Computed values

Formula  Symmetry  Case  Method  Electrons' deformation potential [eV]
monoclinic ordered CdAs₀.₅P₀.₅  P2₁/c, monoclinic  temperature: 900, bands: hse06, carriers: electrons, doping: 19  strained cells' levels (r2SCAN, without spin-orbit coupling)  2.9
rhombohedral AgCu₃O₂  R3̄m, rhombohedral  temperature: 600, bands: hse06, carriers: electrons, doping: 19  strained cells' levels (r2SCAN, without spin-orbit coupling)  4.2
tetragonal Tl₂InGaTe₄  P4₂/mcm, tetragonal  -  strained cells' levels (r2SCAN, without spin-orbit coupling)  1.6
Mg2Cd2Te3Se  C2  -  strained cells' levels (r2SCAN, without spin-orbit coupling)  3.6
orthorhombic ordered ZnTe₀.₈S₀.₂  Imm2, orthorhombic  -  strained cells' levels (r2SCAN, without spin-orbit coupling)  5.4
InAl3Sb4  P-43m  -  strained cells' levels (r2SCAN, without spin-orbit coupling)  0.8
cubic AgBiSe₂  Fd3̄m, cubic  temperature: 600, bands: hse06, carriers: electrons, doping: 19  strained cells' levels (r2SCAN, without spin-orbit coupling)  3.0
tetragonal Ce₂CdN₂Se₂  P4₂/nmc, tetragonal  -  strained cells' levels (r2SCAN, without spin-orbit coupling)  2.3
orthorhombic ordered CdSb₀.₅As₀.₅  Pca2₁, orthorhombic  temperature: 600, bands: hse06, carriers: electrons, doping: 19  strained cells' levels (r2SCAN, without spin-orbit coupling)  3.0
Co3InSnS2  R-3m  -  strained cells' levels (r2SCAN, without spin-orbit coupling)  1.6
tetragonal Li₂CdCl₄  P4₁22, tetragonal  temperature: 600, bands: hse06, carriers: electrons, doping: 19  strained cells' levels (r2SCAN, without spin-orbit coupling)  1.7
Mg3Sb2  P-3m1  -  strained cells' levels (r2SCAN, without spin-orbit coupling)  2.4
monoclinic AgAuGeSe₃  Cc, monoclinic  temperature: 600, bands: hse06, carriers: electrons, doping: 19  strained cells' levels (r2SCAN, without spin-orbit coupling)  2.5
K2PbUO6  Fm-3m  temperature: 900, bands: hse06, carriers: electrons, doping: 19  strained cells' levels (r2SCAN, without spin-orbit coupling)  2.3
monoclinic Pd₃TeO₆  C2/m, monoclinic  temperature: 900, bands: hse06, carriers: electrons, doping: 19  strained cells' levels (r2SCAN, without spin-orbit coupling)  7.8
rhombohedral MgTe  R3̄m, rhombohedral  temperature: 900, bands: hse06, carriers: electrons, doping: 19  strained cells' levels (r2SCAN, without spin-orbit coupling)  1.6
Cu3PSe3S  Cm  -  strained cells' levels (r2SCAN, without spin-orbit coupling)  5.3
wurtzite AlSb  P6₃mc, hexagonal  temperature: 900, bands: hse06, carriers: electrons, doping: 19  strained cells' levels (r2SCAN, without spin-orbit coupling)  4.7
tetragonal ZnH₂  P4₂/mnm, tetragonal  temperature: 300, bands: hse06, carriers: electrons, doping: 19  strained cells' levels (r2SCAN, without spin-orbit coupling)  4.6
rhombohedral Bi₆MoO₁₂  R3̄, rhombohedral  temperature: 900, bands: hse06, carriers: electrons, doping: 19  strained cells' levels (r2SCAN, without spin-orbit coupling)  0.6
orthorhombic Na₂AuP  Cmcm, orthorhombic  temperature: 600, bands: hse06, carriers: electrons, doping: 19  strained cells' levels (r2SCAN, without spin-orbit coupling)  1.9
orthorhombic CsSn₂GeSb₃  Pnma, orthorhombic  temperature: 900, bands: hse06, carriers: electrons, doping: 19  strained cells' levels (r2SCAN, without spin-orbit coupling)  2.3
Hf2ZrN4  Cmcm  -  strained cells' levels (r2SCAN, without spin-orbit coupling)  5.3
tetragonal Ba₂SiSb₄  I4̄2d, tetragonal  temperature: 300, bands: hse06, carriers: electrons, doping: 19  strained cells' levels (r2SCAN, without spin-orbit coupling)  1.8